DFT results

| Compound | Space group | Case | Functional | Remark | Result |
|---|---|---|---|---|---|
| amorphous mixed oxide of indium, gallium and zinc in the atomic proportions 5:1:6 | - | O atom (bonded to 3 In and 1 Ga; to 2 In and 1 Ga without the defect; 3.19 Å from the defect) at an O vacancy (charge +2; the missing O was bonded to 1 In, 1 Ga and 1 Zn; nearest metals Zn at 2.4 Å, Ga at 2.7 Å, In at 2.8 Å, Zn at 3.2 Å and Zn at 3.3 Å) | HSE06 on r2SCAN geometries | such values missed their lab check; a learned potential made the glass | ¹⁷O quadrupole coupling constant (C_Q) 4.61 MHz |
| the gas-phase reaction TiCl3(O2CH) → TiHCl3 + CO2 | - | - | r2SCAN-D4//PBE0-D3(BJ) | not checked against measurements | reaction enthalpy at 298 K 139.0 kJ mol⁻¹ |
| polar orthorhombic ZrO2 with Ti substituting for 6.25% of the cations | - | unstressed, disorder represented by a single Zr30Ti2O64 quasirandom cell | DFT-LDA | not checked against measurements | arithmetic mean of the Voigt and Reuss bulk moduli 214 GPa; arithmetic mean of the Voigt and Reuss shear moduli 107 GPa |
| Ga(CH3)3 + SiH2Cl2 → GaH(CH3)2 + SiHCl2CH3 (gas-phase ligand exchange) | - | - | transition-state theory with Eckart tunneling on PW6B95-D3(BJ)//ωB97X-D3(BJ) | not checked against measurements | log10 of the bimolecular rate constant in cm³/(molecule·s) at 100 °C (high-pressure limit) -26.8; log10 of the bimolecular rate constant in cm³/(molecule·s) at 200 °C (high-pressure limit) -24.3; log10 of the bimolecular rate constant in cm³/(molecule·s) at 300 °C (high-pressure limit) -22.7; log10 of the bimolecular rate constant in cm³/(molecule·s) at 400 °C (high-pressure limit) -21.5 |
| gas-phase reaction TiCp(NMe2)3 + H2O → TiCp(NMe2)2(OH) + HNMe2 | - | - | ωB97M(2)//PBE0-D3(BJ) | not checked against measurements | reaction enthalpy at 298 K -47.5 kJ mol⁻¹ |
| bare Ru(0001) slab | - | reaction Hf(NO3)4 → HfN4O12* (with its ring open) at a full inhibitor layer of butanethiol (bound by BuSH → C4H9S* + ½ H2; 5.7 per nm²), simulation cell cross-section 1.57 nm² | r2SCAN+rVV10 | an unconfirmed saddle; the inhibitors move aside, over an unknown barrier | transition-state N–O distance (reacting atoms) 1.69 Å; transition-state N–Ru distance (reacting atoms) 2.79 Å; transition-state O–Ru distance (reacting atoms) 3.31 Å |
| LuNi4B | P6/mmm, #191 | - | RPBE | not checked against measurements | spin-summed Fermi surface area 19.5 Å⁻²; mean Fermi velocity vF 4.06 ×10⁵ m/s; density of states at the Fermi level 0.410 states/(eV atom) |
| the reaction SiHF* → SiF* + H* on W(110) | - | - | harmonic transition-state theory on RPBE//rev-vdW-DF2 | - | log10(k1/s⁻¹), forward step, T = 200 °C 12.9; log10(k1/s⁻¹), forward step, T = 300 °C 12.9; log10(k1/s⁻¹), forward step, T = 400 °C 12.9; log10 of the reverse rate constant in s⁻¹ at 300 °C, per site at unit coverages 9.1 |